Simulation summary

Ti₈Pb (I4/mmm); DFT-r2SCAN; density: 6.05 g/cm³; energy above competing phases: 32 meV/atom; cohesive energy: 4.51 eV/atom; states at Fermi level: 1.05 per eV per atom
ZnTi₃N₂ (P6₃/mmc); DFT-r2SCAN; density: 5.53 g/cm³; energy above competing phases: 43 meV/atom; cohesive energy: 5.59 eV/atom; states at Fermi level: 0.38 per eV per atom
Hf₆Co₇Ga₁₆ (Fm-3m); DFT-r2SCAN; density: 10.19 g/cm³; energy above competing phases: 60 meV/atom; cohesive energy: 4.39 eV/atom; states at Fermi level: 0.60 per eV per atom
Ag4TeS5 (P1); r²SCAN+rVV10; density: 5.61 g/cm³; energy above competing phases: 84 meV/atom; cohesive energy: 3.05 eV/atom
perovskite CaHfS₃; DFT-r2SCAN; density: 4.78 g/cm³; energy above competing phases: 30 meV/atom; cohesive energy: 5.50 eV/atom
MgNb₄O₁₀ (P1); DFT-r2SCAN; density: 5.21 g/cm³; energy above competing phases: 73 meV/atom; cohesive energy: 6.54 eV/atom
Ti₂Rh₅Ga (Pbam); DFT-r2SCAN; density: 10.11 g/cm³; energy above competing phases: -31 meV/atom; cohesive energy: 5.77 eV/atom; states at Fermi level: 0.56 per eV per atom
AlB2-type CrB₂, no spin; DFT-r2SCAN; density: 5.51 g/cm³; cohesive energy: 5.51 eV/atom; states at Fermi level: 0.766 per eV per atom [experiment: CrB2 (P6/mmm): density 5.2 g/cm³ (theoretical density)]
PbSnTe2 (R-3m); r²SCAN+rVV10; density: 7.32 g/cm³; energy above competing phases: 5 meV/atom; cohesive energy: 3.28 eV/atom
Cu₂HgGeTe₂S₂ (C2); r²SCAN+rVV10; density: 6.33 g/cm³; energy above competing phases: 55 meV/atom; cohesive energy: 3.26 eV/atom
FeB-type HfSi (Pnma); DFT-r2SCAN; density: 10.13 g/cm³; energy above competing phases: -84 meV/atom; cohesive energy: 6.37 eV/atom; states at Fermi level: 0.19 per eV per atom [experiment: density 10.27 g/cm³ (FeB type)]
Ta3Pd3Te14 (P21/m); r²SCAN+rVV10; density: 8.04 g/cm³; energy above competing phases: 0 meV/atom; cohesive energy: 4.04 eV/atom; states at Fermi level: 0.34 per eV per atom
perovskite CaHfO₃; DFT-r2SCAN; density: 6.98 g/cm³; energy above competing phases: -38 meV/atom; cohesive energy: 7.05 eV/atom
AgOF (Immm); r²SCAN+rVV10; density: 6.10 g/cm³; energy above competing phases: 39 meV/atom; cohesive energy: 3.06 eV/atom
NiZr(BO₃)₂ (R-3); r²SCAN+U; density: 4.55 g/cm³; energy above competing phases: 13 meV/atom
AgGe2Si21O48 (P1); DFT-r2SCAN; density: 2.89 g/cm³; energy above competing phases: 73 meV/atom; cohesive energy: 6.13 eV/atom